| Formula | Symmetry | System | Method | Result |
|---|---|---|---|---|
| SrCu<sub>2</sub>SiSe<sub>4</sub> | I222 | - | evGW@r2SCAN | calculated VBM–CBM gap 1.35 eV |
| zirconium platinum silicide (Zr<sub>3</sub>Pt<sub>2</sub>Si<sub>4</sub>) | C2/m | - | PET-OMat-S (machine-learned potential) | cell volume per atom 16.9 Å^3/atom |
| cesium copper iridium chloride (Cs<sub>2</sub>CuIrCl<sub>6</sub>) | Fm-3m | - | SevenNet-l3i5 (machine-learned potential) | E<sub>form</sub> -1.06 eV per atom |
| potassium lanthanum niobium oxide (K<sub>2</sub>LaNb<sub>5</sub>O<sub>15</sub>) | P4/mbm | - | BEEF-vdW | harmonic average of the effective mass of holes over crystal directions 2.330 m_e |
| intermetallic Rh<sub>4</sub>CuAl<sub>5</sub> | P4/mmm | (001) biaxial strain, ε = -2.4% | PBEsol | E<sub>strain</sub> 15.85 meV atom⁻¹; mean biaxial stress (tension positive) -7.781 GPa |
| lead titanium tin oxide (PbTi<sub>2</sub>SnO<sub>6</sub>) | Fm-3m | under an applied pressure of 8 GPa | HSE06 | calculated VBM–CBM gap 2.22 eV |
| intermetallic GdNb<sub>2</sub>Al<sub>4</sub> | I4/mmm | - | r²SCAN | density of states within about 0.2 eV of the Fermi energy 0.576 states/eV per atom; near-E<sub>F</sub> spin polarization -18.65 %; maximum atom-resolved spin moment 6.890 Bohr magnetons |
| cesium lanthanum cadmium selenide (CsLaCdSe<sub>3</sub>) | Cmcm | - | PBEsol | harmonic average of the effective mass of holes over crystal directions 0.611 m_e; arithmetic mean of the Voigt and Reuss shear moduli 10.58 GPa; VRH Young's modulus 27.24 GPa; ν (Hill average) 0.287; longitudinal wave speed c<sub>L</sub> in a polycrystal 2.605 km/s |
| CoNiPt2 | Pmmm | Pmmm order with 17% unlike pairs | PBEsol | calculated VBM–CBM gap 0.00 eV |
| TaTiMn4B2 | Amm2 | +0.8% uniaxial strain along [100] | SOGGA | calculated VBM–CBM gap 0.00 eV |
| C<sub>2</sub>H<sub>6</sub>Zn | P2<sub>1</sub>/c | - | r2SCAN+D3(BJ)-ATM+SOC | CBM effective mass 1.09 m_e |
| Ga2NP | Cm | - | HSE03 | calculated min. direct gap 0.677 eV |